Calculated properties

Compound, Symmetry, System, Method, Remark, Result
"aqueous conversion of [Bi(C3H4N2)(H2O)7]³⁺ (dodecahedral, singlet, ligand bound by 1 ring N, protonated at ring N) to [Bi(C3H4N2)(H2O)5]³⁺ (pentagonal pyramidal, singlet, ligand bound by 1 ring N, protonated at ring N)", -, "balanced by liquid water; ligand, in any protonation state: imidazole", PBE0-D3(BJ)/SMD//B3LYP-D4 with no outer waters, not checked against measurements, standard Gibbs energy change at 25 °C 5.1 kJ/mol
the aqueous cleavage of the Si-Si bond of Si(OH)3-SiH3 (a cluster model of silicon) by water, -, "6 further explicit waters, in pure water, associative path", LC-ωPBE-D3(BJ)/SMD//B3LYP-D4, this method missed its lab check; the change with temperature is unreliable, "log10 of the Eyring rate per bond in s⁻¹ (80 °C, in pure water) -3.5; log10 of the Eyring rate per bond in s⁻¹ (160 °C, in pure water) -2.2"
wurtzite AlN alloyed with Sc at 8.33% of the cation sites, -, "(0001) film, biaxial strain ε = +2%, one quasi-random cation arrangement in an Al₄₄Sc₄N₄₈ cell", r²SCAN+rVV10, not checked against measurements, longitudinal sound speed along c at open circuit 10.06 km/s
initially bare monoclinic ZrO₂ (-111) surface after exchanging 1.5 O nm⁻² for 2 Cl apiece, -, surface unit cell of 1.33 nm², HSE06//r²SCAN+rVV10, -, shift of the vacuum level from the unmodified surface (against the potential deep in the slab) 0.68 eV
isolated neutral Se–Rb atom pair, -, "lowest state found, impact parameter b = 0, vs. Ecm", scalar-relativistic r²SCAN, not checked against measurements, distance of closest approach (at 1 eV) 2.083 Å; distance of closest approach (at 3 eV) 1.958 Å; distance of closest approach (at 10 eV) 1.717 Å; distance of closest approach (at 30 eV) 1.433 Å; distance of closest approach (at 100 eV) 1.127 Å; distance of closest approach (at 300 eV) 0.855 Å
gas-phase reaction HfF3Cl → HfF2Cl + F, -, -, ωB97M(2)//PBE0-D3(BJ), not checked against measurements, bond dissociation enthalpy at 298 K 659.2 kJ/mol
isolated neutral Nb–W atom pair, -, "lowest potential curve found, separated-atom asymptote set to zero", scalar-relativistic r²SCAN, "not checked against measurements; lacks spin-orbit coupling, which matters here", interaction energy (1.8 Å apart) -1.845 eV; interaction energy (2 Å apart) -3.578 eV
hexagonal GaN, -, "Ga-on-N antisite defect, charge +1, spin 3/2, about C3v symmetry, nucleus: Ga with 3 N at 1.92 Å and 1 Ga at 2.33 Å, 2.33 Å from the atom with the most spin, mean of 3 alike", hybrid DFT (HSE06), -, quadrupole coupling eQVzz/h of ⁶⁹Ga 32.7 MHz; field-gradient asymmetry η 0.01; net spin on the atom (in its Voronoi cell) 0.209 electrons; net s spin on the atom (in its PAW sphere) 0.021 electrons; net p spin on the atom (in its PAW sphere) 0.105 electrons; net d spin on the atom (in its PAW sphere) 0.026 electrons
"InGaZnO₄ (amorphous, low density, 5.53 g/cm³)", -, "In atom (with a share of the trapped electrons; neighbours O at 2.14, 2.18 and 2.22 Å; nearest metal In at 3.05 Å; 4.12 Å from the defect) at interstitial H (charge -1; as a hydroxyl; nearest metals Ga at 2.4 Å, Ga at 2.5 Å, Zn at 2.5 Å, Zn at 2.7 Å and In at 2.9 Å)", DFT (r2SCAN), "such values missed their lab check, which had only other elements; a learned potential made the glass; metals trap two of the electrons, and in HSE06 such forms are almost never as stable as charge +1; includes a lasting rearrangement of the glass", quadrupole coupling C_Q of ¹¹⁵In -180 MHz; field-gradient asymmetry η 0.57
a single Pt adatom on one layer of pseudomorphic Pt on Ru(0001), -, -, transition-state theory on PBEsol with r²SCAN+rVV10's prefactor, not checked against measurements; the added element's arrangement is assumed, rate per path of hopping in the easiest direction (25 °C) 1.3e+09 s⁻¹; rate per path of hopping in the easiest direction (100 °C) 5.2e+09 s⁻¹; rate per path of hopping in the easiest direction (250 °C) 2.6e+10 s⁻¹; rate per path of hopping in the easiest direction (400 °C) 6.5e+10 s⁻¹
the reaction SiHBr* → SiH* + Br* on Si-terminated tetragonal WSi2(112), -, -, rev-vdW-DF2, -, Si-Br distance in the transition state (breaking bond) 2.40 Å; magnitude of the transition state's imaginary frequency (rigid slab) 30 cm-1; net Bader charge on the adsorbate in the transition state -0.19 e; zero-point correction to the forward barrier -0.01 eV
TiSi2, Fddd, "free-standing 0.47 nm diameter [100] nanowire, with a the shortest axis and c the longest, 6 atoms per repeat, as Ti2Si4, in a competing spin state with moments of up to 0.34 μB that sum to 0.34 μB", PBEsol on rescaled r²SCAN geometries, partly reconstructed from the ideal cut, relative energy per 6-atom cell (above its spin state with moments of up to 1.07 μB that sum to 1.54 μB) 0.049 eV